HfTaSe2Te2 in Pm, S substitutional on Se (next to 2 Hf and 1 Ta), 1 of 8 replaced by PBE+D3(BJ) → lattice constant a 6.317 angstrom, b-axis lattice constant 3.642 angstrom, c 6.347 angstrom, avg. dopant–NN distance (3 neighbors) 2.507 angstrom, ΔV/V (per-atom volumes) -0.553 %
(010)-oriented Ti2SiGe surface in P2_1/m, 9.1 Å thick film by PBEsol → average distance from each atom to its closest neighbor 2.484 angstrom, height difference between the highest and lowest nuclei in the film 7.712 angstrom, separation of the closest pair of atoms 2.364 angstrom
SrS, (110) thin film, ≈8-Å-thick layer by PBE → calculated smallest direct gap 2.270 eV
(010)-oriented AgCuS surface in Cmcm, 3.4 Å thick film by LAK (remark: doubtful: it includes the strain energy of another functional's geometry) → surface formation energy 0.25 J m-2
Cd2HgZn2SeS4 in Cm by PET-OMAD-S (machine-learned potential) → formation energy -0.59 eV/atom
rock-salt AgCl in Fm-3m, (001) surface, 16.3 Å film by LDA → conduction band minimum below the vacuum level 5.05 eV; vs experiment: AgCl (Fm-3m): electron affinity = 3 eV
ZrTi3N4 in Cmmm, neutral B interstitial, 32-atom host supercell, chemical potentials taken from the elemental phases by SevenNet-0 (machine-learned potential) → energy of formation 3.09 eV
BiVC2 in P3m1, two-dimensional crystal, thickness 1 layer by vdW-DF-C09 → formation energy 0.88 eV/atom
(001)-oriented MoCo2B4 surface in Immm, 6.2 Å thick film by r²SCAN → surface formation energy 2.59 J m-2
Pt3Se2S4, two-dimensional crystal by GFN1-xTB (tight binding) (remark: doubtful) → conduction-band effective mass 0.63 m_e
CoNiSi4 in Pmmn, Mn substitutional on Co, 1 of 4 replaced by PBE → lattice constant a 3.805 angstrom, b-axis lattice constant 5.415 angstrom, c 7.625 angstrom, avg. dopant–NN distance (8 neighbors) 2.326 angstrom, ΔV/V (per-atom volumes) 0.755 %
(110)-oriented TaNbN2 surface in Cmc2_1, 4.1 Å thick film by r²SCAN → average distance from each atom to its closest neighbor 2.071 angstrom, height difference between the highest and lowest nuclei in the film 2.952 angstrom, separation of the closest pair of atoms 2.048 angstrom
(100)-oriented rutile VO2 surface in P4_2/mnm, 6.8 Å thick film by LDA → vacuum work function 5.80 eV; vs experiment: VO2 (P21/c): work function = 4.81 eV
Ga2Al3As4Sb in R3m, (11-20) surface, 8.2 Å film by optB88-vdW → ionization potential (IP) 5.20 eV
moganite (SiO2), (001) surface plane, 13.7 Å thick film by LDA → conduction band minimum below the vacuum level 5.00 eV; vs experiment: SiO2 (amorphous): electron affinity = 0.9 eV (300 K, approximate)
GaP, Ge substitutional on P, 1 of 16 replaced by PET-MAD-S 1.6 (machine-learned potential) → substitution energy 1.67 eV